Boltzmann equation in PET-MAD, on a structure that the potential relaxed and DFT didn't predicts that cubic Cu<sub>6</sub>TaNbTe<sub>4</sub>Se<sub>4</sub> [#216] (temperature: 300) has a mean lattice thermal conductivity at 300 K by the Boltzmann equation in a learned potential of 4.18 W/(m K), a lattice thermal conductivity in its best direction at 300 K by the Boltzmann equation in a learned potential of 4.18 W/(m K), a lattice thermal conductivity in its worst direction at 300 K by the Boltzmann equation in a learned potential of 4.18 W/(m K), a ratio of the best direction's lattice thermal conductivity to the worst's at 300 K by the Boltzmann equation in a learned potential of 1.00, a mean lattice thermal conductivity with one isotope of each element at 300 K by the Boltzmann equation in a learned potential of 4.25 W/(m K) and a mean width of the phonons, as a share of their frequency, at 300 K by the Boltzmann equation in a learned potential of 1.84 %. Boltzmann equation in PET-MAD, on a structure that the potential relaxed and DFT didn't gives orthorhombic yttrium borate (YBO<sub>3</sub>) [#63] (temperature: 300) a mean lattice thermal conductivity at 300 K by the Boltzmann equation in a learned potential of 6.56 W/(m K), a lattice thermal conductivity in its best direction at 300 K by the Boltzmann equation in a learned potential of 7.38 W/(m K), a lattice thermal conductivity in its worst direction at 300 K by the Boltzmann equation in a learned potential of 5.79 W/(m K), a ratio of the best direction's lattice thermal conductivity to the worst's at 300 K by the Boltzmann equation in a learned potential of 1.27, a mean lattice thermal conductivity with one isotope of each element at 300 K by the Boltzmann equation in a learned potential of 6.58 W/(m K) and a mean width of the phonons, as a share of their frequency, at 300 K by the Boltzmann equation in a learned potential of 1.66 %. Boltzmann equation in PET-MAD, on a structure that the potential relaxed and DFT didn't gives trigonal Al<sub>2</sub>SbTe [#164] (temperature: 300) a mean lattice thermal conductivity at 300 K by the Boltzmann equation in a learned potential of 16.54 W/(m K), a lattice thermal conductivity in its best direction at 300 K by the Boltzmann equation in a learned potential of 24.31 W/(m K), a lattice thermal conductivity in its worst direction at 300 K by the Boltzmann equation in a learned potential of 0.99 W/(m K), a ratio of the best direction's lattice thermal conductivity to the worst's at 300 K by the Boltzmann equation in a learned potential of 24.56, a mean lattice thermal conductivity with one isotope of each element at 300 K by the Boltzmann equation in a learned potential of 17.61 W/(m K) and a mean width of the phonons, as a share of their frequency, at 300 K by the Boltzmann equation in a learned potential of 0.50 %. Boltzmann equation in PET-MAD, on a structure that the potential relaxed and DFT didn't gives tetragonal lanthanum oxyiodide (LaOI) [#129] (temperature: 300) a mean lattice thermal conductivity at 300 K by the Boltzmann equation in a learned potential of 4.01 W/(m K), a lattice thermal conductivity in its best direction at 300 K by the Boltzmann equation in a learned potential of 5.66 W/(m K), a lattice thermal conductivity in its worst direction at 300 K by the Boltzmann equation in a learned potential of 0.71 W/(m K), a ratio of the best direction's lattice thermal conductivity to the worst's at 300 K by the Boltzmann equation in a learned potential of 7.93, a mean lattice thermal conductivity with one isotope of each element at 300 K by the Boltzmann equation in a learned potential of 4.01 W/(m K) and a mean width of the phonons, as a share of their frequency, at 300 K by the Boltzmann equation in a learned potential of 1.80 %.